DFT results

Task: estimate the GGA-PBEsol result for a sheet of MnPS3 (remark: not the ground state).
Answer: total magnetic moment per atom 1.00 μ_B/atom

Q: What does GGA-PBE give for VNbO₄ (#51)?
A: The lattice constant a is 6.152 Å, the lattice parameter b is 3.972 Å, the lattice parameter c is 8.798 Å, the mass density is 3.211 g/cm^3, the mean nearest-neighbour distance is 1.886 Å and the d_min(V–first shell) is 1.785 Å.

Task: estimate the GGA-PBEsol result for ordered In₁.₅Al₀.₅O₃ (#146) (-1.2% (0001) biaxial strain) (remark: without LO-TO splitting).
Answer: highest phonon wavenumber at q = 0 (without LO–TO splitting) 642 cm-1

Task: estimate the GGA-PBE result for Na₃TaNb₂O₉ (#8) (remark: doubtful: it includes the strain energy of another functional's geometry).
Answer: E_f -2.54 eV/atom